Calculated properties

According to r²SCAN, FePt2 (No. 139) has a Bader volume averaged over Fe sites of 9.6 Å3 and a Bader volume averaged over Pt sites of 16.8 Å3. According to r2SCAN+rVV10, Ag3Sb2Sr (No. 12) has a Bader volume averaged over Sr sites of 20.5 Å3, a Bader volume averaged over Ag sites of 20.5 Å3 and a Bader volume averaged over Sb sites of 32.0 Å3. At the r²SCAN level, Al2Ga2Sr3 (No. 12) shows a Bader volume averaged over Sr sites of 22.6 Å3, a Bader volume averaged over Ga sites of 41.6 Å3 and a Bader volume averaged over Al sites of 29.1 Å3. According to r²SCAN, Sr3Rh4Ga4 (I-43m) has a Bader volume averaged over Sr sites of 19.4 Å3, a Bader volume averaged over Rh sites of 22.8 Å3 and a Bader volume averaged over Ga sites of 20.6 Å3. According to r²SCAN, Mn3Nb2Pt (No. 166) has a Bader volume averaged over Nb sites of 16.1 Å3, a Bader volume averaged over Mn sites of 12.8 Å3 and a Bader volume averaged over Pt sites of 21.2 Å3. At the r2SCAN+U+rVV10 level, CdCl6GeMn (No. 102) shows a Bader volume averaged over Cd sites of 15.9 Å3, a Bader volume averaged over Mn sites of 11.4 Å3, a Bader volume averaged over Ge sites of 16.3 Å3 and a Bader volume averaged over Cl sites of 29.4 Å3. According to r²SCAN, Ba2Ni2Zn (No. 71) has a Bader volume averaged over Ba sites of 29.2 Å3, a Bader volume averaged over Ni sites of 23.5 Å3 and a Bader volume averaged over Zn sites of 22.1 Å3. At the r²SCAN level, Y2O2(CO3) (yttrium dioxycarbonate) (No. 63) shows a Bader volume averaged over Y sites of 12.4 Å3, a Bader volume averaged over C sites of 3.3 Å3 and a Bader volume averaged over O sites of 13.8 Å3. At the r²SCAN level, Al2CCuTa3 (No. 227) shows a Bader volume averaged over Ta sites of 15.3 Å3, a Bader volume averaged over Cu sites of 19.9 Å3, a Bader volume averaged over Al sites of 11.0 Å3 and a Bader volume averaged over C sites of 11.0 Å3. At the r2SCAN+rVV10 level, BaFGaSb (No. 129) shows a Bader volume averaged over Ba sites of 25.9 Å3, a Bader volume averaged over Ga sites of 20.7 Å3, a Bader volume averaged over Sb sites of 35.6 Å3 and a Bader volume averaged over F sites of 15.0 Å3. According to r²SCAN, CaMn2P2 (P-3m1) has a Bader volume averaged over Ca sites of 13.6 Å3, a Bader volume averaged over Mn sites of 13.6 Å3 and a Bader volume averaged over P sites of 28.2 Å3. At the r2SCAN+rVV10 level, C10H6Cl4CuI2N2 (No. 12) shows a Bader volume averaged over Cu sites of 10.9 Å3, a Bader volume averaged over C sites of 9.9 Å3, a Bader volume averaged over N sites of 11.9 Å3, a Bader volume averaged over H sites of 6.1 Å3, a Bader volume averaged over I sites of 44.6 Å3 and a Bader volume averaged over Cl sites of 28.8 Å3. According to r²SCAN, MgTi2 (No. 139) has a Bader volume averaged over Mg sites of 9.3 Å3 and a Bader volume averaged over Ti sites of 22.7 Å3. According to r2SCAN+rVV10, KAcSiSe4 (P21/m) has a Bader volume averaged over K sites of 22.3 Å3, a Bader volume averaged over Ac sites of 25.3 Å3, a Bader volume averaged over Si sites of 7.8 Å3 and a Bader volume averaged over Se sites of 38.0 Å3. According to r²SCAN, Na4Al3Si3O12 (P-43n) has a Bader volume averaged over Na sites of 11.9 Å3, a Bader volume averaged over Al sites of 3.5 Å3, a Bader volume averaged over Si sites of 2.8 Å3 and a Bader volume averaged over O sites of 20.3 Å3. At the r²SCAN level, Ho2Ni2Sn (No. 127) shows a Bader volume averaged over Ho sites of 16.1 Å3, a Bader volume averaged over Ni sites of 18.3 Å3 and a Bader volume averaged over Sn sites of 27.4 Å3. At the r²SCAN level, AgCaP (No. 129) shows a Bader volume averaged over Ca sites of 13.9 Å3, a Bader volume averaged over Ag sites of 18.3 Å3 and a Bader volume averaged over P sites of 29.3 Å3. At the r2SCAN+rVV10 level, Br6NaSrY (No. 163) shows a Bader volume averaged over Na sites of 10.1 Å3, a Bader volume averaged over Sr sites of 19.4 Å3, a Bader volume averaged over Y sites of 14.7 Å3 and a Bader volume averaged over Br sites of 42.2 Å3. According to r²SCAN, Rb2PuO5 (P4/mmm) has a Bader volume averaged over Rb sites of 26.3 Å3, a Bader volume averaged over Pu sites of 12.4 Å3 and a Bader volume averaged over O sites of 17.0 Å3. According to r²SCAN, RhRuV (No. 156) has a Bader volume averaged over V sites of 9.0 Å3, a Bader volume averaged over Ru sites of 15.7 Å3 and a Bader volume averaged over Rh sites of 15.7 Å3. At the r²SCAN level, CoNbSc (No. 12) shows a Bader volume averaged over Sc sites of 11.8 Å3, a Bader volume averaged over Nb sites of 19.3 Å3 and a Bader volume averaged over Co sites of 20.3 Å3. At the r²SCAN level, Fe3HfZn9 (No. 12) shows a Bader volume averaged over Hf sites of 15.9 Å3, a Bader volume averaged over Fe sites of 13.0 Å3 and a Bader volume averaged over Zn sites of 14.3 Å3. At the r²SCAN level, AuNbZr6 (No. 139) shows a Bader volume averaged over Zr sites of 20.5 Å3, a Bader volume averaged over Nb sites of 22.3 Å3 and a Bader volume averaged over Au sites of 26.6 Å3. According to r2SCAN+rVV10, C5H7N3S (No. 14) has a Bader volume averaged over C sites of 7.7 Å3, a Bader volume averaged over H sites of 5.8 Å3, a Bader volume averaged over N sites of 16.9 Å3 and a Bader volume averaged over S sites of 24.5 Å3.